First-principles data

Within PBEsol+D3(BJ), ordered Cs1.5Rb0.5CuP (Pm, monoclinic) is found to have a theoretical energy gap of 0.56 eV.
ZrSc2N3 (Immm, orthorhombic) (-0.5% uniaxial deformation along [010]) was studied in DFT-HSE06, where its theoretical energy gap equals 0.00 eV.